First-principles data

H_i near the SiO2/4H-SiC interface on the polar c-plane faces, 1.6 Å into the amorphous SiO2 from interface 1, the Si face, (0001), of 4H-SiC against SiO2, bonded to 1 O at charge +1, bonded to 1 Si at charge -1, Fermi level at the VBM of 4H-SiC, against H2 molecules
functional: DFT-HSE06
remark: one site in one model; its depth differs with its charge; not checked against measurements
ΔHf (q = -1): 4.10 eV

Al(N(CH3)3) adsorbed on Rh(111)
functional: optB88-vdW//rev-vdW-DF2
remark: the same calculation in rev-vdW-DF2 missed its lab check
E_form using solid Al and CH4, NH3 and H2 gases as references: -0.24 eV

Ni(CH3N(CH3)CH2C(CH3)O)(dmap) adsorbed on Ni-terminated δ-Ni2Si(100) (axes b < a < c), dmap: 1-dimethylamino-2-propoxide
functional: RPBE//rev-vdW-DF2
remark: the same calculation in rev-vdW-DF2 missed its lab check
formation energy relative to Ni(s), CH4(g), H2O(g), NH3(g) and H2(g): 12.14 eV

substitutional F at the O site in low-density amorphous InGaZnO4 (ρ = 5.24 g/cm³), for EF at the conduction band minimum and ½F2 and ½O2 reservoirs, at the oxygen site formerly bound to gallium at 1.86 and 1.88 Å and zinc at 2.04 Å
functional: DFT-HSE06
remark: a learned potential made the glass; not checked against measurements; one site in one model
charged-state formation energy (q = +1): -0.80 eV
charged-state formation energy (q = -1): 0.56 eV